DFT results

- aqueous [Co(C2H6NO)(H2O)4]²⁺, octahedral, singlet, ligand bound by 1 alcohol O and 1 amine N; ligand, in any protonation state: ethanolamine: ωB97M-V/SMD//B3LYP-D4 with no outer waters ε_HOMO -9.890 eV, E_LUMO (possibly a diffuse state) -0.381 eV, ΔG_solv (implicit solvent) -922.9 kJ mol⁻¹, μ about the COM 8.08 D